DFT results

CaBi₂O₄ in C2/c
functional: DFT (r2SCAN)
shear modulus: 21 GPa
Young's modulus: 52 GPa

NaHf20Al5Te10 in P4/m
functional: r2SCAN+rVV10
density: 9.49 g/cm³
energy above competing phases: 75 meV/atom
cohesive energy: 5.54 eV/atom
states at Fermi level: 0.23 per eV per atom